First-principles data

formula	system	functional	remark	Arrhenius activation energy of the reaction from the adsorbed state (250 °C) [eV]	log10 of the rate constant of the reaction from the adsorbed state in s⁻¹ (250 °C)	log10 of the reaction probability per collision (250 °C)
amorphous SiO<sub>2</sub> with 4.1×10¹⁴ OH/cm²	reaction O-H* + HfCp(NMe2)3 → O-Hf(C5H5)(NMe2)2* + HNMe2 (HfCp(NMe2)3 = (cyclopentadienyl)tris(dimethylamido)hafnium) at a full inhibitor layer of bis(dimethylamino)dimethylsilane (bound by SiMe2(NMe2)2 + H* → SiC4H12N* + C2H7N; 2.1 per nm²), 1.45 nm² periodic slab, gas held at 10 Pa	transition-state theory on optB88-vdW//r2SCAN+rVV10	not checked against measurements; an unconfirmed saddle; one patch of a glass that a learned potential made; the slab has a lower form; with estimated vibrations	0.77	2.4	-7.0